DFT-HSE06 gives interstitial H in the HfO2/Ge(001) interface region (0.2 Å into the amorphous HfO2 from interface 1, the upper (001) face of Ge against HfO2, bonded to 1 O at charge +1, bonded to 1 O at charge -1, Fermi level at the VBM of Ge, against H2 molecules) (remark: one site in one model; includes a wider rearrangement of the stack; the H stays a proton, with its electrons on the stack's own atoms; not checked against measurements) an E^f (q = 0) of -0.31 eV and an E^f (q = -1) of 0.10 eV.

rev-vdW-DF2 gives SiHI2 on IrSi(011) (axes b < a < c), Si termination, precovered with 19.1 Ir per nm² (periodic surface cell of 1.57 square nanometres) (remark: this method missed its lab check on clean surfaces; the surface itself rearranges; an adsorbed state may be short-lived) an E_f [HI(g)/SiH4(g)/H2(g) reference] of -4.14 eV.

RPBE//rev-vdW-DF2 gives CH3CHCHCH2* on Ir(100) (remark: the same calculation in rev-vdW-DF2 missed its lab check) an energy of formation from CH4(g) and H2(g) of 3.28 eV.

optB88-vdW//rev-vdW-DF2 gives AlH(CH2CHCH2) on Al-terminated NiAl(100) (remark: the same calculation in rev-vdW-DF2 missed its lab check; some starts fell apart, so it may be short-lived) an energy of formation from Al(s), CH4(g) and H2(g) of 1.08 eV.

RPBE//rev-vdW-DF2 predicts that CH2 adsorbed on the Si-terminated (111) face of NiSi2 after preadsorption of 3.5 CH3 species per nm² (periodic surface cell of 1.15 square nanometres) (remark: the same calculation in rev-vdW-DF2 missed its lab check on clean surfaces) has an energy of formation from CH4(g) and H2(g) of 1.49 eV and an adsorption energy penalty vs. the clean surface (positive = weaker binding) of 0.03 eV.

RPBE//rev-vdW-DF2 gives Al(CH3)2 adsorbed on Al/Cu-terminated η2-CuAl(001) (axes b < c < a) (remark: the same calculation in rev-vdW-DF2 missed its lab check) an energy of formation from Al(s), CH4(g) and H2(g) of 1.18 eV.

HISS predicts that a germanium monovacancy near the interface of SiO2 with the (001) face of germanium (interface 1, 2.0 Å deep in Ge, site with Ge coordination number 4, μe at the VBM of Ge, Ge as the atomic reservoir) (remark: one site in one model; not converged with the cell's size; not checked against measurements) has an E^f (q = 0) of 3.22 eV, an E^f (q = -1) of 3.54 eV, an E^f (q = -2) of 3.92 eV, an E^f (q = -3) of 5.17 eV and an E^f (q = -4) of 6.72 eV.

optB88-vdW//rev-vdW-DF2 predicts that NH2NH adsorbed on Ru(0001) already carrying 5.9 CH3 adsorbates per square nanometre (periodic surface cell of 1.02 square nanometres) (remark: the same calculation in rev-vdW-DF2 missed its lab check on clean surfaces) has an energy of formation from NH3(g) and H2(g) of 0.44 eV and an adsorption energy penalty vs. the clean surface (positive = weaker binding) of 0.37 eV.

DD-PBE0 gives the Cl_O defect in a-In-Ga-Zn-O with a cation ratio of In:Ga:Zn = 3:1:1 (relative to half a molecule each of Cl2 and O2, electron chemical potential at the CBM, O site originally bonded to In at 2.06, 2.06 and 2.17 Å) (remark: a learned potential made the glass; not checked against measurements; one site in one model) a defect formation energy E^f[X^q] for q = +1 of 1.09 eV.

r²SCAN+rVV10//rev-vdW-DF2 predicts that Al(CH3O)Cl adsorbed on Al-terminated D023-ZrAl3(110) (remark: the same calculation in rev-vdW-DF2 missed its lab check) has a formation energy w.r.t. Al(s) + CH4(g) + H2O(g) + HCl(g) + H2(g) of -2.51 eV.

HISS predicts that interstitial H near the nitrided SiO2/4H-SiC(11-20) interface (2.1 Å into the amorphous SiO2 from interface 1, bonded to 1 N at charge +1, bonded to 1 Si at charge -1, Fermi level at the VBM of 4H-SiC, against H2 molecules) (remark: one site in one model; not checked against measurements) has an E^f (q = -1) of 4.24 eV.

HSE06 (relaxed in HSE06) predicts that O at an interstitial site in amorphous InGaZnO4 formed by cooling at 3 K/ps (at a site where it rests at charge 0 as a peroxide ion, with O bonded to Zn at 2.08 Å, Ga at 2.20 Å, Zn at 2.21 Å, and O bonded to Ga at 1.93 Å, In at 2.20 Å, Fermi level at the conduction band minimum, against ½O2) (remark: a learned potential made the glass; not checked against measurements, and a related check on crystals missed; one site in one model; includes a lasting rearrangement of the glass) has a defect formation energy E^f[X^q] for q = -2 of -1.44 eV.

DFT-HSE06 gives a near-interface H_i at the In0.5Ga0.5As(110)/Al2O3 interface (0.1 Å into the In0.5Ga0.5As from interface 2, the lower (110) face of In0.5Ga0.5As against Al2O3, bonded to 1 As at charge +1, bonded to 1 Ga at charge -1, Fermi level at the VBM of In0.5Ga0.5As, against H2 molecules) (remark: one site in one model; not checked against measurements) an E^f (q = 0) of 1.17 eV and an E^f (q = -1) of 1.21 eV.

HSE06+D3(BJ) predicts that an interstitial O defect in the near-interface region of an amorphous Al2O3/monolayer MoS2 stack (0.4 Å into the monolayer MoS2 from interface 1, bonded to 1 S at charge 0, bonded to 2 Al + 1 H at charge -2, Fermi level at the VBM of monolayer MoS2, against O2 molecules) (remark: one site in one model; includes a wider rearrangement of the stack; the defect moves or rebonds away from this site; not converged with the cell's size; not checked against measurements) has an E^f (q = 0) of -0.44 eV.

HISS gives the H interstitial near the interfaces of a Hf0.5Zr0.5O2/SiO2/Si(001) gate stack (1.3 Å into the amorphous SiO2 from interface 1, the upper (001) face of Si against SiO2, bonded to 1 Si at charge +1, bonded to 1 Si at charge -1, Fermi level at the VBM of Si, against H2 molecules) (remark: one site in one model; its rebonding leaves an atom further out short of a bond; not checked against measurements) an E^f (q = 0) of 1.20 eV.

r²SCAN+rVV10//rev-vdW-DF2 predicts that Rh(cod)Cp adsorbed on Rh(211) precovered with 7.9 O per nm² (1.78 nm² cell, cod: 1,5-cyclooctadiene) (remark: the same calculation in rev-vdW-DF2 missed its lab check on clean surfaces; the slab's lower magnetic state isn't used) has a formation energy (against Rh(cod)Cp(g)) of -1.75 eV and an adsorption energy penalty vs. the clean surface (positive = weaker binding) of 2.01 eV.

DFT-HSE06 predicts that H_i near the HfO2/InAs(001) interface with In termination (4.7 Å into the amorphous HfO2 from interface 2, the lower cation-terminated (001) face of InAs against HfO2, bonded to 1 O at charge +1, bonded to 2 Hf at charge -1, Fermi level at the VBM of InAs, against H2 molecules) (remark: one site in one model; not checked against measurements) has an E^f (q = +1) of -0.55 eV, an E^f (q = 0) of 2.32 eV and an E^f (q = -1) of 1.85 eV.

rev-vdW-DF2 gives CF3CCHC(CF3)O on the (101) face of Al/Cu-terminated θ-CuAl2 (remark: this method missed its lab check) a formation energy referenced to gas-phase H2O, CH4, HF and H2 of 7.80 eV.

HISS predicts that interstitial O2 in a-InGaZnO with In:Ga:Zn = 2:1:3 (adjacent to a void, where the 0 charge state is a spin-triplet O2 molecule with one O coordinated to no cation and the other to Zn at 2.39 Å, Fermi energy at the conduction band edge, with respect to gaseous O2) (remark: a learned potential made the glass; not checked against measurements, and a related check on crystals missed; without dispersion; one site in one model) has a defect formation energy E^f[X^q] for q = -2 of -0.90 eV.

r²SCAN+rVV10//rev-vdW-DF2 gives SiH adsorbed on Si-terminated Mo3Si(110) precovered with 8.9 C per nm² (1.35 nm² cell) (remark: the same calculation in rev-vdW-DF2 missed its lab check on clean surfaces; the surface itself rearranges; the layer rearranges into a higher form than its reference, and a lower one may exist; may include a further rebuilding of the surface) an energy of formation from SiH4(g) and H2(g) of 0.11 eV.

r²SCAN+rVV10//rev-vdW-DF2 predicts that RhF2 on the Al/Rh-terminated (110) surface of RhAl at an initial Al(CH3) coverage of 5.9 nm⁻² (periodic surface cell of 1.01 square nanometres) (remark: the same calculation in rev-vdW-DF2 missed its lab check on clean surfaces; the layer rearranges into a higher form than its reference, and a lower one may exist) has an energy of formation from Rh(s), HF(g) and H2(g) of 0.15 eV and an adsorption energy penalty vs. the clean surface (positive = weaker binding) of 0.54 eV.

DFT-HSE06 predicts that interstitial O near the interface of SiO2 on GaN(1-100) (0.5 Å into the amorphous SiO2 from interface 1, bonded to 2 Si at charge 0, bonded to 2 Si at charge -2, Fermi level at the VBM of GaN, against O2 molecules) (remark: one site in one model; the defect moves or rebonds away from this site; not checked against measurements) has an E^f (q = 0) of -1.37 eV and an E^f (q = -1) of 1.99 eV.

RPBE//rev-vdW-DF2 predicts that c-[CH(SiCl)CHCHCHCH] adsorbed on Mo5Si3(110) with Si termination (remark: the same calculation in rev-vdW-DF2 missed its lab check) has a formation energy referenced to gas-phase HCl, SiH4, CH4 and H2 of 5.32 eV.

r²SCAN+rVV10//rev-vdW-DF2 gives Ni(PF3) on Al-terminated Ni2Al3(10-11) (remark: the same calculation in rev-vdW-DF2 missed its lab check) a ΔEf [Ni(s), HF(g), PH3(g), H2(g) reference] of -3.24 eV.